Simulation summary

HSE06 hybrid DFT predicts that free-standing 2H-WSe₂ monolayer with F replacing one Se atom and a neighbouring Se atom missing from the same plane (remark: the same atoms are lower as another defect; the spin is unsure; such sites, shapes and spins missed their lab check) has a net spin polarization N_↑ − N_↓ in the -1 charge state of 2 μB.
HSE06 hybrid DFT gives an O vacancy with added Cl near the interface of orthorhombic Hf0.5Zr0.5O2(100) on amorphous SiO2 (at a depth of 0.7 Å in orthorhombic Hf₀.₅Zr₀.₅O₂, measured from interface 1) (remark: one site in one model) a net spin magnetic moment in charge state -1 of 0.00 μB, a Cl–Zr bond length, the shortest bond of the Cl atom, in charge state -1 of 2.448 Å and an atomic charge of Cl in the intrinsic atomic orbital basis, charge state -1 of -0.18 e.
HSE06 hybrid DFT gives an O vacancy with added N near the interface of amorphous HfO2 on amorphous In3GaZn2O8 (6.4 Å into the amorphous In3GaZn2O8 from interface 1) (remark: one site in one model) a net spin magnetic moment in charge state +2 of 1 μB, a N–O bond length, the shortest bond of the N atom, in charge state +2 of 1.329 Å, an atomic charge of N in the intrinsic atomic orbital basis, charge state +2 of -0.30 e and a highest Hirshfeld atomic spin density, on N, q = +2 of 0.60 μB.
HSE06 hybrid DFT gives O-vacancy defect near the interface of an amorphous HfO₂ film on amorphous Al₂O₃ (site with 1 Al and 2 Hf neighbors in amorphous HfO₂, 1.7 Å away from interface 2) (remark: one site in one model; the carrier is trapped on other atoms nearby) a net spin magnetic moment in charge state +1 of 1 μB, a minimum Al-Hf distance across the vacancy (q = +1) of 3.37 Å and a highest Hirshfeld atomic spin density, on Hf, q = +1 of 0.35 μB.
HSE06 hybrid DFT gives an O vacancy near the interface of HfO₂/SiO₂ on the Si(001) substrate (0.1 Å into the amorphous SiO2 from interface 2, the first interface of SiO2 with HfO2, at a site bonded to 2 Hf + 1 Si) (remark: one site in one model) a net spin magnetic moment in charge state +2 of 0.00 μB and a minimum hafnium–hafnium separation across the vacancy in the +2 charge state of 3.80 Å.
HSE06 hybrid DFT predicts that a Si dangling bond (three O back bonds) near the SiO₂/Si(001) interface (model 2) (2.6 Å into the a-SiO₂ from interface 1) (remark: one site in one model; its depth differs with its charge) has a net spin magnetic moment in charge state +1 of 0.00 μB, a Si–O bond length, the shortest bond of the Si atom, in charge state +1 of 1.576 Å and an atomic charge of Si in the intrinsic atomic orbital basis, charge state +1 of 1.81 e.
HSE06 hybrid DFT gives defect complex of an oxygen vacancy and an added nitrogen atom near the a-Al₂O₃/a-InGaZn₄O₇ heterointerface (0.2 Å into the a-InGaZn₄O₇ from interface 2) (remark: one site in one model) a net spin magnetic moment in charge state 0 of 1 μB, a N–Al bond length, the shortest bond of the N atom, in charge state 0 of 1.899 Å, an atomic charge of N in the intrinsic atomic orbital basis, charge state 0 of -0.87 e and a highest Hirshfeld atomic spin density, on N, q = 0 of 0.77 μB.
HSE06 hybrid DFT predicts that interstitial O near the interface of amorphous Al2O3 on amorphous InGa3Zn2O8 (6.4 Å into the amorphous InGa3Zn2O8 from interface 2, bonded to 1 O at charge +2, bonded to 1 Ga + 2 In + 1 Zn at charge -2) (remark: one site in one model; the defect moves or rebonds away from this site) has a net spin magnetic moment in charge state -2 of 0.00 μB, an O–Ga bond length, the shortest bond of the O atom, in charge state -2 of 1.899 Å and an atomic charge of O in the intrinsic atomic orbital basis, charge state -2 of -0.91 e.
HSE06 hybrid DFT predicts that an N vacancy near the interface of SiO2 on Si3N4 (6.2 Å into the amorphous Si3N4 from interface 2, at a site bonded to 3 Si) (remark: one site in one model) has a net spin magnetic moment in charge state +2 of 1 μB, a minimum silicon–silicon separation across the vacancy in the +2 charge state of 3.32 Å and a highest Hirshfeld atomic spin density, on Si, q = +2 of 0.61 μB.
HSE06 hybrid DFT gives a near-interface carbon interstitial in SiO₂/4H-SiC(1-100) (0.9 Å into the 4H-SiC from interface 1, bonded to 3 C at charge +2, bonded to 3 C + 1 Si at charge -4) (remark: one site in one model; the defect moves or rebonds away from this site) a net spin magnetic moment in charge state 0 of 0.00 μB, a closest-neighbor bond length of the C atom, to another C, charge state 0 of 1.412 Å and an atomic charge of C in the intrinsic atomic orbital basis, charge state 0 of 0.12 e.
HSE06 hybrid DFT gives O-vacancy defect near the interface of an amorphous Al₂O₃ film on amorphous InGaZnO₄ (d = 6.6 Å from interface 2 into a-InGaZnO₄, first shell 2 Ga / 1 In / 1 Zn) (remark: one site in one model) a net spin magnetic moment in charge state +1 of 1 μB, a minimum Zn-In distance across the vacancy (q = +1) of 3.16 Å and a highest Hirshfeld atomic spin density, on In, q = +1 of 0.24 μB.
HSE06 hybrid DFT gives the Sc adatom defect in free-standing monolayer h-BN (remark: such sites, shapes and spins missed their lab check) a net spin polarization N_↑ − N_↓ in the +2 charge state of 1 μB, a minimum Sc–N distance for defect charge +2 of 2.31 Å, a Bader (QTAIM) charge of the Sc atom, q = +2 of 1.62 e, a net spin polarization N_↑ − N_↓ in the +1 charge state of 2 μB, a minimum Sc–N distance for defect charge +1 of 2.49 Å and a Bader (QTAIM) charge of the Sc atom, q = +1 of 0.94 e.
HSE06 hybrid DFT gives a near-interface Ge dangling bond with two Si and one Ge back-bonds at SiO₂ on strain-relaxed Si₀.₅Ge₀.₅(001) (in the Si₀.₅Ge₀.₅, 1.4 Å away from interface 1) (remark: one site in one model) a net spin magnetic moment in charge state 0 of 1 μB, a Ge–Si bond length, the shortest bond of the Ge atom, in charge state 0 of 2.366 Å, an atomic charge of Ge in the intrinsic atomic orbital basis, charge state 0 of -0.04 e and a highest Hirshfeld atomic spin density, on Ge, q = 0 of 0.52 μB.
r²SCAN+rVV10 gives free-standing monolayer 1H-MoS2 with two S vacancies, one in each face and as close as they can be (in a periodic sheet of 79 atoms) a magnetic moment from the integrated net spin density of 0.00 μB, a radius of the widest straight channel through the sheet (to the nuclei) of 1.73 Å and a largest displacement of an atom as the defect relaxes of 0.19 Å.
HSE06 hybrid DFT gives a Ga dangling bond (backed by three N) with added F near the interface of SiO2 on the polar faces of GaN (0.7 Å deep in GaN, interface 1, Ga-face (0001) GaN/SiO₂) (remark: one site in one model) a net spin magnetic moment in charge state 0 of 0.00 μB, a F–Ga bond length, the shortest bond of the F atom, in charge state 0 of 1.76 Å and an atomic charge of F in the intrinsic atomic orbital basis, charge state 0 of -0.53 e.
HSE06 hybrid DFT predicts that a near-interface N dangling bond with two Si back bonds for Si₃N₄ on polar-oriented GaN (a-Si₃N₄/GaN(0001) Ga-face, interface 1, 3.3 Å into the a-Si₃N₄) (remark: one site in one model) has a net spin magnetic moment in charge state +1 of 0.00 μB, a closest-neighbor bond length of the N atom, to another N, charge state +1 of 1.606 Å and an atomic charge of N in the intrinsic atomic orbital basis, charge state +1 of -0.79 e.
r²SCAN+rVV10 gives one Mn atom on free-standing pristine monolayer 1T-PtSe2 (at its deepest site) a spin moment of the whole cell (N↑ − N↓) of 5 μB.
HSE06 hybrid DFT gives V_O near the HfO₂/Si(001) interface (in amorphous HfO₂, 3.8 Å from interface 1 (HfO₂ on the top Si(001) surface), site bonded to 4 Hf) (remark: one site in one model) a net spin magnetic moment in charge state +2 of 0.00 μB and a minimum hafnium–hafnium separation across the vacancy in the +2 charge state of 3.67 Å.
HSE06 hybrid DFT gives an O vacancy with 2 Al in place of 2 Hf beside it near the interface of monoclinic HfO2(001) on amorphous SiO2 (0.7 Å into the monoclinic HfO2 from interface 1) (remark: one site in one model) a net spin magnetic moment in charge state 0 of 0.00 μB.
HSE06 hybrid DFT gives a vacancy of Hf beside a vacancy of S in free-standing monolayer 1T-HfS2 (remark: such sites, shapes and spins missed their lab check) a net spin polarization N_↑ − N_↓ in the +2 charge state of 0.0 μB, a net spin polarization N_↑ − N_↓ in the +1 charge state of 1 μB, a net spin polarization N_↑ − N_↓ in the 0 charge state of 0.0 μB, a net spin polarization N_↑ − N_↓ in the -1 charge state of 1 μB and a net spin polarization N_↑ − N_↓ in the -2 charge state of 0.0 μB.
HSE06 hybrid DFT predicts that an O vacancy with added F near the interface of amorphous HfO2 on amorphous InGaZn4O7 (0.9 Å into the amorphous InGaZn4O7 from interface 2) (remark: one site in one model) has a net spin magnetic moment in charge state +1 of 0.00 μB, a F–Zn bond length, the shortest bond of the F atom, in charge state +1 of 2.008 Å and an atomic charge of F in the intrinsic atomic orbital basis, charge state +1 of -0.64 e.
HSE06 hybrid DFT predicts that Te-substitutional P in freestanding ML GaTe (remark: such sites, shapes and spins missed their lab check) has a net spin polarization N_↑ − N_↓ in the +1 charge state of 0.0 μB, a minimum P–Ga distance for defect charge +1 of 2.34 Å, a Bader (QTAIM) charge of the P atom, q = +1 of -0.74 e, a net spin polarization N_↑ − N_↓ in the 0 charge state of 1 μB, a minimum P–Ga distance for defect charge 0 of 2.36 Å and a Bader (QTAIM) charge of the P atom, q = 0 of -0.76 e.
HSE06 hybrid DFT gives an O vacancy near the interface of amorphous HfO2 on amorphous InGaZnO4 (6.5 Å into the amorphous InGaZnO4 from interface 2, at a site bonded to 1 Ga + 1 In + 1 Zn) (remark: one site in one model) a net spin magnetic moment in charge state +2 of 0.00 μB and a minimum Zn-In distance across the vacancy (q = +2) of 4.14 Å.
HSE06 hybrid DFT gives interstitial H near the interface of amorphous SiO2 on amorphous InGaZnO4 (model 2) (0.9 Å into the amorphous SiO2 from interface 2, bonded to 1 O at charge +1, bonded to 1 Zn at charge -1) (remark: one site in one model; its depth differs with its charge) a net spin magnetic moment in charge state +1 of 0.00 μB, a H–O bond length, the shortest bond of the H atom, in charge state +1 of 0.967 Å and an atomic charge of H in the intrinsic atomic orbital basis, charge state +1 of 0.35 e.
HSE06 hybrid DFT predicts that substitutional nitrogen on the sulfur sublattice of an unsupported 2H-WS₂ monolayer at 2% tensile biaxial strain (remark: such sites, shapes and spins missed their lab check) has a net spin polarization N_↑ − N_↓ in the +1 charge state of 0.0 μB, a minimum N–W distance for defect charge +1 of 1.99 Å, a Bader (QTAIM) charge of the N atom, q = +1 of -1.27 e, a net spin polarization N_↑ − N_↓ in the 0 charge state of 1 μB, a minimum N–W distance for defect charge 0 of 2.01 Å and a Bader (QTAIM) charge of the N atom, q = 0 of -1.26 e.
HSE06 hybrid DFT predicts that Ga-substitutional Mg in freestanding ML GaSe (remark: such sites, shapes and spins missed their lab check) has a net spin polarization N_↑ − N_↓ in the -1 charge state of 0.0 μB, a minimum Mg–Se distance for defect charge -1 of 2.56 Å and a Bader (QTAIM) charge of the Mg atom, q = -1 of 1.58 e.
HSE06 hybrid DFT predicts that free-standing 2H-MoSe₂ monolayer with Cr at the Mo site (remark: may be a broken-symmetry spin state; such sites, shapes and spins missed their lab check) has a net spin polarization N_↑ − N_↓ in the +1 charge state of 1 μB, a net spin polarization N_↑ − N_↓ in the 0 charge state of 0.0 μB, a net spin polarization N_↑ − N_↓ in the -1 charge state of 1 μB and a net spin polarization N_↑ − N_↓ in the -2 charge state of 2 μB.
HSE06 hybrid DFT predicts that a Ga dangling bond (backed by three N) with Si in place of the Ga near the interface of SiO2 on the polar faces of Al0.25Ga0.75N (cation-polar (0001) Al₀.₂₅Ga₀.₇₅N/SiO₂ interface #1, site 0.6 Å into Al₀.₂₅Ga₀.₇₅N) (remark: one site in one model) has a net spin magnetic moment in charge state 0 of 0.00 μB, a Si–N bond length, the shortest bond of the Si atom, in charge state 0 of 1.894 Å and an atomic charge of Si in the intrinsic atomic orbital basis, charge state 0 of 0.71 e.
HSE06 hybrid DFT predicts that Sb on S's site in free-standing monolayer 1T-SnS2 (remark: such sites, shapes and spins missed their lab check) has a net spin polarization N_↑ − N_↓ in the +2 charge state of 1 μB, a minimum Sb–S distance for defect charge +2 of 2.48 Å, a Bader (QTAIM) charge of the Sb atom, q = +2 of 0.49 e, a net spin polarization N_↑ − N_↓ in the +1 charge state of 0.0 μB, a minimum Sb–S distance for defect charge +1 of 2.54 Å and a Bader (QTAIM) charge of the Sb atom, q = +1 of 0.32 e.
HSE06 hybrid DFT gives an O vacancy near the interface of amorphous Al2O3 on amorphous In3GaZn2O8 (3.9 Å into the amorphous In3GaZn2O8 from interface 1, at a site bonded to 1 Ga + 2 In + 1 Zn) (remark: one site in one model) a net spin magnetic moment in charge state 0 of 0.00 μB and a minimum indium–indium separation across the vacancy in the 0 charge state of 2.80 Å.
HSE06 hybrid DFT predicts that Si at the P site of monolayer black phosphorus (free-standing) (remark: such sites, shapes and spins missed their lab check) has a net spin polarization N_↑ − N_↓ in the -1 charge state of 0.0 μB, a minimum Si–P distance for defect charge -1 of 2.29 Å and a Bader (QTAIM) charge of the Si atom, q = -1 of 1.17 e.
HSE06 hybrid DFT predicts that Na on In's site in free-standing monolayer InSe (remark: the same atoms are lower as another defect; such sites, shapes and spins missed their lab check) has a net spin polarization N_↑ − N_↓ in the 0 charge state of 0.0 μB, a minimum Na–Se distance for defect charge 0 of 2.78 Å, a Bader (QTAIM) charge of the Na atom, q = 0 of 0.83 e, a net spin polarization N_↑ − N_↓ in the -1 charge state of 1 μB, a minimum Na–Se distance for defect charge -1 of 2.75 Å and a Bader (QTAIM) charge of the Na atom, q = -1 of 0.81 e.